Task: estimate the the study of adsorption in HSE06 (starting from r2SCAN's structures) result for FeGd3O6(1 1 0) [Cmc2_1, no. 36].
Answer: adsorption energy E_ads of CO calculated with the HSE06 hybrid functional -0.13 eV